Within r2SCAN meta-GGA, Fe<sub>3</sub>CrO<sub>6</sub> [R3] (remark: doubtful: it includes the strain energy of another functional's geometry) is found to have a heat of formation of -1.85 eV per atom. Within DFT (PBE), SnGe<sub>2</sub>SiO<sub>8</sub> [Immm] (remark: doubtful: it includes the strain energy of another functional's geometry) is found to have a heat of formation of -1.77 eV per atom.